crystal  space group  system  theory  remark  result  experiment
Ir4P4TeS3  R3  -  PBEsol  -  longitudinal speed of sound in a polycrystal 6.063 km/s; transverse speed of sound in a polycrystal 3.520 km/s; elastic Debye temperature 463.5 K  -
boron nitride  Fmm2  ε_biax = -2% in the (010) plane  rev-vdW-DF2  -  calculated band gap 3.46 eV  unstrained BN (hexagonal, P63/mmc): band gap = 6.4 eV (approximate)
La2W4Si3GeC2  I4mm  -  r2SCAN  -  calculated band gap 0.00 eV  -
TiMn2Ga  Fm-3m  ε_biax = -1.2% in the (001) plane  r2SCAN+rVV10  doubtful  density of states within about 0.2 eV of the Fermi level 0.747 states/eV per atom; mean Fermi velocity 3.929 10⁵ m/s; spin polarisation near the Fermi level -21.42 %; largest spin moment on one atom 3.125 μB; energy relative to the unstrained cell 1.635 meV/atom; mean in-plane stress, positive in tension -1.265 GPa  -